Q: What does HSE06+D3 give for CoO7Ta2 in #12 (remark: the magnetic order is undecided)?
A: The magnetic moment is 0.0 μB/atom.

Q: What does r2SCAN+rVV10 give for AlAs3Zn3 in #129?
A: The magnetic moment is 0.0 μB/atom.

Q: What does r²SCAN give for Sr3Sc3Sb4 in Cm (remark: the magnetic order is undecided)?
A: The magnetic moment is 0.1 μB/atom.

Task: estimate the r2SCAN+rVV10 result for STe2Y2 in #115.
Answer: magnetic moment 0.0 μB/atom

Task: estimate the r2SCAN+rVV10 result for O2Sn3 in #14.
Answer: magnetic moment 0.0 μB/atom

Task: estimate the r²SCAN result for Dy2Eu3Si3 in #87 (remark: 4f moments left out).
Answer: magnetic moment 0.0 μB/atom

Q: What does r²SCAN give for DyFe3Co2 in P6/mmm (remark: 4f moments left out)?
A: The magnetic moment is 1.8 μB/atom.

Task: estimate the r2SCAN+rVV10 result for ScAs3S6 in R-3m.
Answer: magnetic moment 0.0 μB/atom

Task: estimate the r2SCAN+rVV10 result for AsCo3P in #25.
Answer: magnetic moment 0.0 μB/atom

Q: What does r²SCAN give for O7Pd2Y2 in #227?
A: The magnetic moment is 0.0 μB/atom.

Task: estimate the r²SCAN result for C2In3 in #47.
Answer: magnetic moment 0.0 μB/atom

Task: estimate the r2SCAN+rVV10 result for O6Tl2W in #150.
Answer: magnetic moment 0.0 μB/atom

Q: What does r²SCAN give for Re4IrC in Pmm2?
A: The magnetic moment is 0.0 μB/atom.

Q: What does r²SCAN give for MgInZrN3 in R3m?
A: The magnetic moment is 0.0 μB/atom.

Task: estimate the r²SCAN result for zirconium monotelluride in #109.
Answer: magnetic moment 0.0 μB/atom

Task: estimate the r2SCAN+rVV10 result for O3SnW in #129 (remark: the magnetic order is undecided).
Answer: magnetic moment 0.1 μB/atom

Task: estimate the r2SCANh result for FeIn2Th4RuAs2O10 in P-4m2 (remark: the magnetic order is undecided).
Answer: magnetic moment 0.0 μB/atom

Task: estimate the r²SCAN result for FMoNaO4P in #15.
Answer: magnetic moment 0.0 μB/atom

Q: What does r²SCAN give for O5Sr3Ta in #8 (remark: the magnetic order is undecided)?
A: The magnetic moment is 0.1 μB/atom.

Task: estimate the r2SCAN+rVV10 result for CFLa in #12.
Answer: magnetic moment 0.0 μB/atom

Task: estimate the r²SCAN result for Ge3MoN4 in #30.
Answer: magnetic moment 0.0 μB/atom

Task: estimate the r2SCAN+rVV10 result for Ti2Ni3Bi3 in P3m1 (remark: the magnetic order is undecided).
Answer: magnetic moment 0.0 μB/atom

Task: estimate the r²SCAN result for NNbZn in #156 (remark: the magnetic order is undecided).
Answer: magnetic moment 0.0 μB/atom

Q: What does HSE give for lanthanum orthoborate in #62?
A: The magnetic moment is 0.0 μB/atom.